Simulation summary

formula  space group  case  functional  remark  initial-state Si 2p core-level binding energy shift relative to the pristine crystal for an atom 3.6 Å from the defect center (higher value of 2 inequivalent site types at that distance) [eV]  initial-state EB(defective) − EB(pristine) for Si 2p, averaged over 2 atoms 3.8 Å from the defect center [eV]  initial-state EB(defective) − EB(pristine) for Si 2p, averaged over 2 atoms 4.5 Å from the defect center [eV]  Si 2p initial-state CLS (binding-energy scale, perfect-crystal reference) of one atom at a distance of 4.7 Å from the defect centre [eV]  Si 2p initial-state CLS (binding-energy scale, perfect-crystal reference) of one atom at a distance of 4.8 Å from the defect centre [eV]  Si 2p initial-state CLS (binding-energy scale, perfect-crystal reference) of one atom at a distance of 5.2 Å from the defect centre [eV]
diamond cubic silicon  Fd-3m, no. 227  oxygen-arsenic pair (O(i)–As(Si)), in the q = +1 charge state  r2SCAN  such values missed their lab check; one k-point can split like atoms by about 0.3 eV; the frozen core may make Si's shifts 10 to 20% too large  0.72  0.05  0.32  0.06  0.34  0.25